Computed values

crystal  system  theory  remark  result
gaseous RuI4⁻  sextet, anion of: ruthenium tetraiodide  r2SCAN-D4//ωB97X-D3(BJ)  a ground state's spin is unsure  E_elec(S = 3/2) − E_elec(S = 5/2) 0.28 eV; sextet-to-doublet electronic energy change 0.35 eV
gaseous WH2⁻  sextet, anion of: tungsten dihydride  B2GP-PLYP-D3(BJ)//ωB97X-D3(BJ)  -  E_elec(S = 3/2) − E_elec(S = 5/2) 0.20 eV
gaseous MoH2⁻  sextet, anion of: molybdenum dihydride  PBE0-D3(BJ)//ωB97X-D3(BJ)  the quartet is spin-contaminated, so the true gap may differ much  E_elec(S = 3/2) − E_elec(S = 5/2) 0.61 eV
gaseous Mo(O2CH)2⁻  sextet, rearranged, anion of: bis(formato)molybdenum  PBE0-D3(BJ)//ωB97X-D3(BJ)  a ground state's spin is unsure  E_elec(S = 3/2) − E_elec(S = 5/2) 0.39 eV
gaseous FeCl2(CO)⁺  sextet, cation of: carbonyldichloroiron  PBE0-D3(BJ)//ωB97X-D3(BJ)  -  E_elec(S = 3/2) − E_elec(S = 5/2) 0.51 eV
gaseous FeOBr  name: bromooxoiron  ωB97M-V//ωB97X-D3(BJ)  the quartet is spin-contaminated, so the true gap may differ much  E_elec(S = 3/2) − E_elec(S = 5/2) 0.18 eV
gaseous FeCl  name: iron monochloride  B2GP-PLYP-D3(BJ)//ωB97X-D3(BJ)  the quartet is spin-contaminated, so the true gap may differ much; a ground state's spin is unsure  E_elec(S = 3/2) − E_elec(S = 5/2) 0.32 eV
gaseous RuI2⁺  sextet, cation of: ruthenium diiodide  r2SCAN-D4//ωB97X-D3(BJ)  a ground state's spin is unsure  E_elec(S = 3/2) − E_elec(S = 5/2) 0.03 eV
gaseous Fe(O2CH)2⁺  sextet, cation of: bis(formato)iron  ωB97M-V//ωB97X-D3(BJ)  -  E_elec(S = 3/2) − E_elec(S = 5/2) 0.36 eV
gaseous ReH2  name: rhenium dihydride  r2SCAN-D4//ωB97X-D3(BJ)  a ground state's spin is unsure  E_elec(S = 3/2) − E_elec(S = 5/2) 0.26 eV
gaseous FeBr2(CO)2⁺  sextet, cation of: dibromodicarbonyliron  B2GP-PLYP-D3(BJ)//ωB97X-D3(BJ)  a ground state's spin is unsure  E_elec(S = 3/2) − E_elec(S = 5/2) 0.29 eV
gaseous FeOF2⁻  sextet, anion of: difluorooxoiron  PBE0-D3(BJ)//ωB97X-D3(BJ)  the quartet is spin-contaminated, so the true gap may differ much  E_elec(S = 3/2) − E_elec(S = 5/2) 0.41 eV
gaseous FeI  name: iron monoiodide  B2GP-PLYP-D3(BJ)//ωB97X-D3(BJ)  a ground state's spin is unsure  E_elec(S = 3/2) − E_elec(S = 5/2) 0.36 eV